Calculated properties

Ga-doped rutile TiO<sub>2</sub> with 2 Ga replacing Ti and 1 O vacancy per 8 formula units, lowest-energy config. found, fully strained (101) epi film on SnO<sub>2</sub>, SG P1 by DD-PBE0 on r2SCAN+rVV10 geometries (remark: not checked against measurements; for one orientation of the dopants) => calculated band gap E<sub>g</sub> 3.77 eV
a shorted capacitor of wurtzite Zn0.67Mg0.33O (0001) between Ir(111) electrodes, 8 cation planes thick, ordered alloy with zigzag chains of the rarer cation, fcc Ir strained to fit the film, abrupt single-domain model, planes counted from the interface that the polarization points away from by r2SCAN+rVV10 (remark: not checked against measurements) => average Bader charge of the cations in cation plane 1 1.40 e, average Bader charge of the cations in cation plane 2 1.41 e, average Bader charge of the cations in cation plane 3 1.41 e, average Bader charge of the cations in cation plane 4 1.41 e, average Bader charge of the cations in cation plane 5 1.41 e, average Bader charge of the cations in cation plane 6 1.41 e
BHN(C(CH<sub>3</sub>)(NCH<sub>3</sub>))(CH<sub>3</sub>)(ads) on Cu(111) by r2SCAN+rVV10//rev-vdW-DF2 (remark: the same calculation in rev-vdW-DF2 missed its lab check) => formation energy w.r.t. BH<sub>3</sub>(g) + NH<sub>3</sub>(g) + CH<sub>4</sub>(g) + H<sub>2</sub>(g) 2.80 eV
bare amorphous InGaZnO4, surface Zn atom (bonded to 3 O, and to N of the adsorbate; 1.4 Å below the adsorbate-free surface's top heavy atom) beside intact adsorbed Ta(NMe2)5, coverage 0.86 per nm² by r2SCAN ΔSCF on r2SCAN+rVV10 geometries (remark: its lab check passed, but had no case like this; one small patch, and a learned potential made the glass; partly dissociated, with a bond stretched by over 18%; at best metastable, as a reacted form is lower; a bond of the surface opens) => Zn 2p3/2 binding energy shift relative to the substrate peak -0.29 eV, ΔBE_initial(Zn 2p3/2) vs. substrate peak -0.14 eV, final-state contribution to the Zn 2p3/2 core-level shift relative to the substrate peak -0.15 eV
the gas-phase reaction CoCp(CO)2 + Si(NH2)4 → Co(NHSi(NH2)3)(CO)2 + CpH, second reactant: a molecular model of an amino group; surface modeled: silicon nitride by ωB97M-V//ωB97X-D3(BJ) (remark: not checked against measurements; another of the model's groups binds in the highest saddle, which may lie too low) => transition-state enthalpy relative to the separated reactants at 298 K for the triplet pathway 128.0 kJ mol⁻¹
reaction W((CH3)3CN)2(N(CH3)2)2* + O* → W((CH3)3CN)2(CH3NCH2)(N(CH3)2)* + OH* on W(110) by harmonic transition-state theory on optB88-vdW//rev-vdW-DF2 (remark: the same calculation in rev-vdW-DF2 missed its lab check on barriers) => base-10 logarithm of the per-site forward rate constant in s⁻¹ at 200 °C and unit coverages -5.1, base-10 logarithm of the per-site forward rate constant in s⁻¹ at 300 °C and unit coverages -2.0, base-10 logarithm of the per-site forward rate constant in s⁻¹ at 400 °C and unit coverages 0.2, log10(k<sub>rev</sub>/s⁻¹) at 300 °C, per site at unit coverages 0.3
monoclinic tungsten(VI) oxide [P2<sub>1</sub>/c, no. 14], Ti incorporated on the W sublattice by DD-RSH-CAM (remark: less sure for a partly filled d or f shell; this method missed its lab check) => (2+/+) charge transition level above the VBM 1.44 eV, (2+/+) charge transition level below the CBM 2.45 eV
Si<sub>30</sub>C<sub>10</sub>O<sub>55</sub>H<sub>30</sub> model of organosilicate glass (SiCOH) with a methyl-to-silicon ratio of 1:3, reaction Si-CH3 + HCl → Si-Cl + CH4 of one molecule with one Si-CH3 bond, scission of a representative 1.84 Å bond, with 3 O and 1 C around the attacked silicon and 3 H and 1 Si around the leaving carbon, whose other bonds lie 107°, 113° and 114° from it by r2SCAN+rVV10 (remark: the glass is a bond-switching model) => zero-point energy correction to the pre-reaction complex energy (relative to the free gas and the empty glass) 0.04 eV, zero-point vibrational energy (ZPVE) correction to the saddle-point energy relative to the free molecule and the gas-free glass 0.06 eV, ZPE correction to the reaction energy (relative to the free gas and the empty glass, by-product removed to the gas phase) 0.07 eV
cubic BaPtP [P2<sub>1</sub>3, no. 198], crystal structure from r2SCAN by LAK => ρ₀λ product (constant mean free path approximation) 54.3 ×10⁻¹⁶ Ω m²
wurtzite AlN [P63mc], vacancy of Al next to interstitial H, charge 0, Cs symmetry, atom: the defect's H, with 1 N as neighbours by DFT-r2SCAN (remark: the ground state's spin is unsure) => H···N distance to the nearest acceptor that the N–H bond points toward 2.51 Å, R(N···N) to the nearest acceptor faced by the N–H group 3.27 Å, θ(N-H...N) to the closest acceptor in front of the N-H bond 131 deg
cubic tantalum nitride [Fm-3m, no. 225], under uniaxial tension along [111], all other stress components relaxed by DFT-r2SCAN (remark: in r2SCAN the structure is unstable, or nearly so, even before it's strained) => true stress σ at a tensile strain of 1% 1.25 GPa, true stress σ at a tensile strain of 2.5% 3.10 GPa, true stress σ at a tensile strain of 5% 6.54 GPa, true stress σ at a tensile strain of 7.5% 9.77 GPa, true stress σ at a tensile strain of 10% 11.9 GPa, true stress σ at a tensile strain of 12.5% 14.1 GPa
dissociation of adsorbed Mo(CO)6 into adsorbed Mo(CO)5 and CO on Si-terminated hexagonal MoSi2(10-11) by rev-vdW-DF2 => TS Mo···C distance (bond cleavage) 2.21 Å, imaginary frequency of the transition state (magnitude, rigid slab) 55 1/cm, net adsorbate charge at the transition state from Bader analysis -0.20 e, ZPE correction to E<sub>a</sub>,fwd -0.03 eV